| Formula | Space group | System | Theory | Remark | Result |
|---|---|---|---|---|---|
| CdS3Te2Zn4 | #160 | - | r2SCAN meta-GGA | - | volume per atom 24.2 Å³/atom |
| AgAlLaY | #216 | - | r2SCAN meta-GGA | - | volume per atom 26.3 Å³/atom |
| ScIn2Al | P4/mmm | - | r2SCAN meta-GGA | - | volume per atom 20.7 Å³/atom |
| 2H-CrS2 | P63/mmc | - | HSE06 hybrid DFT | - | calculated bandgap 0.95 eV |
| Ag6Ga | #12 | - | DFT-LDA | doubtful: it includes the strain energy of another functional's geometry | enthalpy of formation 0.00 eV/atom |
| Au2BaTe4Ti | #23 | - | r²SCAN+SOC | - | volume per atom 33.9 Å³/atom |
| As3CdGeIn2Sb | #8 | -1.5% uniaxial deformation along [010] | DFT (PBEsol) | - | lowest zone-center optical phonon frequency (negative if imaginary) 39.81 cm⁻¹ |
| Mg2O3Zn | #164 | - | HSE06 hybrid DFT | - | calculated bandgap 4.94 eV |